First-principles data

At the r2SCAN meta-GGA level, Ag2PtSr2 in Cmcm, orthorhombic shows a spectral reflectance R(λ) at 450 nm of 42 %, a spectral reflectance R(λ) at 550 nm of 47 %, a spectral reflectance R(λ) at 633 nm of 49 % and a spectral reflectance R(λ) at 650 nm of 50 %.
At the r2SCAN meta-GGA level, SnPd4B in Cmc21, orthorhombic shows a spectral reflectance R(λ) at 450 nm of 45 %, a spectral reflectance R(λ) at 550 nm of 54 %, a spectral reflectance R(λ) at 633 nm of 57 % and a spectral reflectance R(λ) at 650 nm of 59 %.
According to r²SCAN+rVV10, CuLa3N in P4/mbm, tetragonal has a spectral reflectance R(λ) at 450 nm of 41 %, a spectral reflectance R(λ) at 550 nm of 49 %, a spectral reflectance R(λ) at 633 nm of 55 % and a spectral reflectance R(λ) at 650 nm of 56 %.
At the r2SCAN meta-GGA level, InNi6La12 in Im-3, cubic shows a spectral reflectance R(λ) at 450 nm of 53 %, a spectral reflectance R(λ) at 550 nm of 57 %, a spectral reflectance R(λ) at 633 nm of 60 % and a spectral reflectance R(λ) at 650 nm of 61 %.
At the r2SCAN meta-GGA level, Ag5MgCa6 in P2/m, monoclinic shows a spectral reflectance R(λ) at 450 nm of 49 %, a spectral reflectance R(λ) at 550 nm of 62 %, a spectral reflectance R(λ) at 633 nm of 67 % and a spectral reflectance R(λ) at 650 nm of 66 %.
At the r2SCAN meta-GGA level, Au6AgCu5 in Immm, orthorhombic shows a spectral reflectance R(λ) at 450 nm of 49 %, a spectral reflectance R(λ) at 550 nm of 63 %, a spectral reflectance R(λ) at 633 nm of 72 % and a spectral reflectance R(λ) at 650 nm of 76 %.
According to r2SCAN meta-GGA, BaSn in Cmcm has a spectral reflectance R(λ) at 450 nm of 48 %, a spectral reflectance R(λ) at 550 nm of 42 %, a spectral reflectance R(λ) at 633 nm of 42 % and a spectral reflectance R(λ) at 650 nm of 42 %.
At the r2SCAN meta-GGA level, Zr3IrZn2 in P-3m1 shows a spectral reflectance R(λ) at 450 nm of 45 %, a spectral reflectance R(λ) at 550 nm of 56 %, a spectral reflectance R(λ) at 633 nm of 57 % and a spectral reflectance R(λ) at 650 nm of 58 %.
At the r2SCAN meta-GGA level, Mg8Ir2Pt in Immm shows a spectral reflectance R(λ) at 450 nm of 55 %, a spectral reflectance R(λ) at 550 nm of 60 %, a spectral reflectance R(λ) at 633 nm of 64 % and a spectral reflectance R(λ) at 650 nm of 65 %.
At the r2SCAN meta-GGA level, Sc5Au4Ga in P4/mmm shows a spectral reflectance R(λ) at 450 nm of 37 %, a spectral reflectance R(λ) at 550 nm of 41 %, a spectral reflectance R(λ) at 633 nm of 48 % and a spectral reflectance R(λ) at 650 nm of 49 %.
According to r2SCAN meta-GGA, GaRu3Y4 in P4/mmm, tetragonal has a spectral reflectance R(λ) at 450 nm of 42 %, a spectral reflectance R(λ) at 550 nm of 48 %, a spectral reflectance R(λ) at 633 nm of 55 % and a spectral reflectance R(λ) at 650 nm of 56 %.
At the r2SCAN meta-GGA level, ThCr2Si2-type Co2PuSi2 shows a spectral reflectance R(λ) at 450 nm of 48 %, a spectral reflectance R(λ) at 550 nm of 49 %, a spectral reflectance R(λ) at 633 nm of 55 % and a spectral reflectance R(λ) at 650 nm of 55 %.
According to r2SCAN meta-GGA, BaAuZn2 in Cmcm has a spectral reflectance R(λ) at 450 nm of 52 %, a spectral reflectance R(λ) at 550 nm of 57 %, a spectral reflectance R(λ) at 633 nm of 61 % and a spectral reflectance R(λ) at 650 nm of 62 %.
According to r2SCAN meta-GGA, In5Pt2Sr in Immm, orthorhombic has a spectral reflectance R(λ) at 450 nm of 59 %, a spectral reflectance R(λ) at 550 nm of 63 %, a spectral reflectance R(λ) at 633 nm of 66 % and a spectral reflectance R(λ) at 650 nm of 66 %.
According to r2SCAN meta-GGA, ZrAgSn2 in P4/nmm has a spectral reflectance R(λ) at 450 nm of 52 %, a spectral reflectance R(λ) at 550 nm of 56 %, a spectral reflectance R(λ) at 633 nm of 59 % and a spectral reflectance R(λ) at 650 nm of 59 %.
According to r2SCAN meta-GGA, SnGa3Zn2 in Cmcm, orthorhombic has a spectral reflectance R(λ) at 450 nm of 87 %, a spectral reflectance R(λ) at 550 nm of 87 %, a spectral reflectance R(λ) at 633 nm of 88 % and a spectral reflectance R(λ) at 650 nm of 88 %.
According to r2SCAN meta-GGA, AlInMg5 in P4/mmm, tetragonal has a spectral reflectance R(λ) at 450 nm of 80 %, a spectral reflectance R(λ) at 550 nm of 79 %, a spectral reflectance R(λ) at 633 nm of 78 % and a spectral reflectance R(λ) at 650 nm of 79 %.
At the r2SCAN meta-GGA level, InCu2Ba in P63/mmc, hexagonal shows a spectral reflectance R(λ) at 450 nm of 37 %, a spectral reflectance R(λ) at 550 nm of 58 %, a spectral reflectance R(λ) at 633 nm of 61 % and a spectral reflectance R(λ) at 650 nm of 61 %.
At the r2SCAN meta-GGA level, NbWB2 in Amm2 shows a spectral reflectance R(λ) at 450 nm of 48 %, a spectral reflectance R(λ) at 550 nm of 51 %, a spectral reflectance R(λ) at 633 nm of 54 % and a spectral reflectance R(λ) at 650 nm of 55 %.
According to r2SCAN meta-GGA, FeSc2B6 in Pbam, orthorhombic has a spectral reflectance R(λ) at 450 nm of 46 %, a spectral reflectance R(λ) at 550 nm of 48 %, a spectral reflectance R(λ) at 633 nm of 48 % and a spectral reflectance R(λ) at 650 nm of 48 %.
At the r2SCAN meta-GGA level, Ba2Au5Ga in I4mm shows a spectral reflectance R(λ) at 450 nm of 54 %, a spectral reflectance R(λ) at 550 nm of 54 %, a spectral reflectance R(λ) at 633 nm of 52 % and a spectral reflectance R(λ) at 650 nm of 52 %.
According to r2SCAN meta-GGA, Li2MgHg3 in P4/mmm has a spectral reflectance R(λ) at 450 nm of 85 %, a spectral reflectance R(λ) at 550 nm of 81 %, a spectral reflectance R(λ) at 633 nm of 80 % and a spectral reflectance R(λ) at 650 nm of 80 %.
At the r2SCAN meta-GGA level, AlLaCa in R-3m, rhombohedral shows a spectral reflectance R(λ) at 450 nm of 57 %, a spectral reflectance R(λ) at 550 nm of 62 %, a spectral reflectance R(λ) at 633 nm of 60 % and a spectral reflectance R(λ) at 650 nm of 60 %.
According to r2SCAN meta-GGA, LiHfPd6 in P4/mmm has a spectral reflectance R(λ) at 450 nm of 60 %, a spectral reflectance R(λ) at 550 nm of 56 %, a spectral reflectance R(λ) at 633 nm of 49 % and a spectral reflectance R(λ) at 650 nm of 48 %.